Lu3Os in Pnma, r²SCAN geometry, c < a < b setting by HSE → Fermi velocity averaged over the Fermi surface 3.36 ×10⁵ m/s
periclase (MgO), substitutional carbon on the oxygen site, charge +2, spin 1, about C2v symmetry, nucleus: O with 6 Mg at 1.92 to 2.16 Å, 3.11 Å from the atom with the most spin, mean of 2 alike by HSE (remark: this charge is never the stable one) → isotropic part of the ¹⁷O hyperfine tensor -3.49 MHz, ¹⁷O dipolar hyperfine coupling T (A∥ = a_iso + 2T) -1.94 MHz, ¹⁷O nuclear quadrupole coupling e²Qq/h -0.57 MHz, quadrupolar asymmetry parameter ηQ 0.64, local spin population from Voronoi analysis 0.021 electrons, PAW-sphere s spin population of the atom 0.001 electrons
O-covered Mo(110) (0.50 ML, threefold sites, 2×1), C atom (in C2F3O2; bonded to 3 F and C) of reacted CF3COOH (split into C2F3O2 (on Mo) and H (on Mo)), areal coverage of 0.89 per square nanometer by r2SCAN on r2SCAN+rVV10 geometries (remark: other products may be lower) → C Bader charge (ground state) 1.92 e, q_Bader(C) with the core hole (hole charge included) 0.88 e, adsorbate's uptake of Bader electrons in response to core ionisation (overstates the charge transfer) 0.57
amorphous SiO2 with 4.1 OH per nm², reaction [C2H3O2]* + Ru(EtCp)2 → EtCp* + [C2H3O2]Ru(EtCp) (Ru(EtCp)2 = bis(ethylcyclopentadienyl)ruthenium) at a full inhibitor layer of acetic acid (bound by AcOH + OH* → C2H3O2* + H2O; 3.4 per nm²), less one molecule per cell,, 1.45 nm² cell, gas at 10 Pa by transition-state theory on optB88-vdW//r2SCAN+rVV10 (remark: not checked against measurements; from a constrained structure, not a true saddle; one patch of a glass that a learned potential made; the slab has a lower form; with estimated vibrations) → log10 of the site-normalized net reaction rate in s⁻¹ at 150 °C, with competing channels neglected -26.8, log10 of the site-normalized net reaction rate in s⁻¹ at 250 °C, with competing channels neglected -21.9, log10 of the site-normalized net reaction rate in s⁻¹ at 350 °C, with competing channels neglected -18.9